* the reaction SiH2* → SiH* + H* on Mo(110): harmonic transition-state theory on r2SCAN+rVV10//rev-vdW-DF2 (remark: the same calculation in rev-vdW-DF2 missed its lab check on barriers) log10 of the rate constant of the forward reaction in s⁻¹ at 200 °C 11.3, log10 of the rate constant of the forward reaction in s⁻¹ at 300 °C 11.5, log10 of the rate constant of the forward reaction in s⁻¹ at 400 °C 11.7, log₁₀(k_−1/s⁻¹), reverse step, per site with θ = 1 for each reacting adsorbate, T = 300 °C 8.0
* CHCHO(a) → HCO(a) + CH(a) on the ruthenium (10-15) surface: harmonic transition-state theory on rev-vdW-DF2 (remark: this method missed its lab check on barriers) log10 of the rate constant of the forward reaction in s⁻¹ at 200 °C 5.4, log10 of the rate constant of the forward reaction in s⁻¹ at 300 °C 6.7, log10 of the rate constant of the forward reaction in s⁻¹ at 400 °C 7.7, log₁₀(k_−1/s⁻¹), reverse step, per site with θ = 1 for each reacting adsorbate, T = 300 °C 1.4